Crystal; Symmetry; Case; Functional; E_vac − E_F [eV]
hexagonal Mo4N3; P63/mmc, No. 194; (0001) facet; r2SCAN; 5.86